LAK on r2SCAN geometries predicts that bulk ZnTe (F-43m) in which I substitutes for 6.25% of the Te (N_I = 1.1×10²¹ cm⁻³) (periodic array of neutral dopants, at the undoped r2SCAN+rVV10 lattice, no spin-orbit coupling) (remark: not checked against measurements) has a shift of the valence band edge on doping (aligned at the host's cores) of -0.110 eV, a spectral weight kept by the valence band edge of 96 %, a share of the valence band edge on I of 2.0 %, a shift of the conduction band edge on doping (aligned at the host's cores) of -0.115 eV, a spectral weight kept by the conduction band edge of 99 % and a share of the conduction band edge on I of 2.8 %.
TASK on r2SCAN geometries predicts that Si3Ge (P-4m2) with Sb on 0.521% of the Si sites (1.9×10²⁰ cm⁻³) (ordered alloy, periodic array of neutral dopants, site beside 2 Si and 2 Ge, at the undoped r2SCAN lattice, site symmetry mm2, no spin-orbit coupling) (remark: not checked against measurements; another form is close in energy, and other methods may prefer it) has a shift of the valence band edge on doping (aligned at the host's cores) of -0.010 eV, a spectral weight kept by the valence band edge of 99 %, a share of the valence band edge on Sb of 0.5 %, a shift of the conduction band edge on doping (aligned at the host's cores) of -0.032 eV, a spectral weight kept by the conduction band edge of 100 % and a share of the conduction band edge on Sb of 1.1 %.
r2SCAN meta-GGA predicts that In2O3 (Ia-3) with Br on 1.04% of the O sites (4.8×10²⁰ cm⁻³) (periodic array of neutral dopants, at the undoped r2SCAN lattice, no spin-orbit coupling) (remark: not checked against measurements) has a shift of the valence band edge on doping (aligned at the host's cores) of -0.014 eV, a spectral weight kept by the valence band edge of 97 %, a share of the valence band edge on Br of 1.4 %, a shift of the conduction band edge on doping (aligned at the host's cores) of -0.009 eV, a spectral weight kept by the conduction band edge of 99 % and a share of the conduction band edge on Br of 0.4 %.
HSE06 on r2SCAN geometries gives F-43m InSb containing 9.0×10²⁰ cm⁻³ of Ge_In defects (6.25% of In sites) (periodic array of neutral dopants, at the undoped r2SCAN+rVV10 lattice, no spin-orbit coupling) (remark: not checked against measurements; its carriers are neither clearly free nor bound) a shift of the valence band edge on doping (aligned at the host's cores) of -0.052 eV, a spectral weight kept by the valence band edge of 98 % and a share of the valence band edge on Ge of 0.8 %.
HSE06 on r2SCAN geometries predicts that Y-substituted GaN (P63mc, Ga-site dopant fraction 2.78%, dopant concentration 1.2×10²¹ cm⁻³) (periodic array of neutral dopants, at the undoped r2SCAN lattice, no spin-orbit coupling) (remark: not checked against measurements) has a shift of the valence band edge on doping (aligned at the host's cores) of -0.048 eV, a spectral weight kept by the valence band edge of 97 %, a share of the valence band edge on Y of 1.0 %, a shift of the conduction band edge on doping (aligned at the host's cores) of 0.038 eV, a spectral weight kept by the conduction band edge of 97 % and a share of the conduction band edge on Y of 1.1 %.
LAK on r2SCAN geometries predicts that GaN (P63mc) with In on 6.25% of the Ga sites (2.7×10²¹ cm⁻³) (periodic array of neutral dopants, at the undoped r2SCAN lattice, no spin-orbit coupling) (remark: not checked against measurements) has a shift of the valence band edge on doping (aligned at the host's cores) of 0.073 eV, a spectral weight kept by the valence band edge of 90 %, a share of the valence band edge on In of 4.7 %, a shift of the conduction band edge on doping (aligned at the host's cores) of -0.071 eV, a spectral weight kept by the conduction band edge of 99 % and a share of the conduction band edge on In of 5.1 %.